DFT results

Formula	Method	Remark	Result
CH2CHCCH* → CH2CHCC* + H* on Mo(321)	r²SCAN+rVV10//rev-vdW-DF2	the same calculation in rev-vdW-DF2 missed its lab check	forward activation barrier from the adsorbed reactant 0.87 eV; transition-state energy relative to the gas-phase reactant -4.60 eV
CH2CNC* → CHCNC* + H* on Ru(10-15)	optB88-vdW//rev-vdW-DF2	the same calculation in rev-vdW-DF2 missed its lab check	forward activation barrier from the adsorbed reactant 0.95 eV